First-principles data

| compound | case | theory | remark | 2D stiffness coefficient C12 of a single layer [N/m] |
|---|---|---|---|---|
| a parallel bilayer of GaS sliding from AbbA BccB to AbbA CaaC stacking | sites lettered from the bottom, anions in capitals | r2SCAN+rVV10 | not checked against measurements | 22.9 |
| bilayer of α-In2Se3-type Ga2Se3 (fourfold side up) on α-In2Se3-type Ga2Se3 (fourfold side down) sliding from AbBcA BaCcB to AbBcA CbAaC stacking | atomic planes listed from the bottom, A/B/C for anions and a/b/c for cations | r2SCAN+rVV10 | not checked against measurements | 38.6 |